{"formula": "CaTiF6 (calcium hexafluorotitanate)", "sg": "R-3", "xc": "LDA", "remark": "doubtful: it relaxed to a cell whose proportions differ from the given one's by over 8%", "formation enthalpy [eV per atom]": -3.85}
{"formula": "Mg4S2SeTe", "sg": "P3m1", "xc": "MACE-MPA-0 (machine-learned potential)", "formation enthalpy [eV per atom]": -1.22}
{"formula": "CuCNSe", "sg": "P63mc", "xc": "SevenNet-0 (machine-learned potential)", "elastic stiffness constant C44 [GPa]": 5.89, "Poisson's ratio (Hill)": 0.384, "polycrystalline longitudinal elastic wave velocity vl [km s⁻¹]": 3.499, "transverse acoustic velocity vT in polycrystalline form [km s⁻¹]": 1.519, "Debye temperature ΘD from the average sound velocity [K]": 188.7}
{"formula": "Sr2Ca2Bi2Se", "sg": "I4/mmm", "case": "under an applied pressure of 2 GPa", "xc": "ωB97X", "calculated minimum direct energy gap [eV]": 4.526, "optical transition energy (median) [eV]": 7.089}